Simulation summary

Calculations on Li₆Rh₂O₇ (lithium rhodium oxide) (P-1, triclinic) with r2SCAN yield a CBM effective mass of 6.10 m0. With r²SCAN+U, we obtain for YCr₃O₉ (yttrium chromium oxide) (P1, triclinic) a magnetic moment per atom of 0.00 μB/atom.